{"formula": "LiGe", "sg": "I4_1/a, no. 88", "xc": "r2SCAN meta-GGA", "mean Bader charge (Li) [e]": 0.87, "mean Bader charge (Ge) [e]": -0.87}
{"formula": "LaMg4", "sg": "Immm", "xc": "r2SCAN meta-GGA", "electrons per atom (filled shells, La 5d)": 3.1, "band centre from the Fermi level (filled shells, La 5d) [eV]": -1.32, "electrons per atom (filled shells, La 4f)": 0.1, "band centre from the Fermi level (filled shells, La 4f) [eV]": -0.71}
{"formula": "claudetite II (arsenic(III) oxide)", "xc": "r2SCAN + SOC", "valence spin splitting [meV]": 0.00, "valence spin splitting coefficient α [eV Å]": 0.00, "conduction spin splitting [meV]": 0.00, "conduction spin splitting coefficient α [eV Å]": 0.00}
{"formula": "Mg3Pd3Zn2", "sg": "Immm, no. 71", "xc": "r2SCAN meta-GGA", "bulk modulus [GPa]": 102}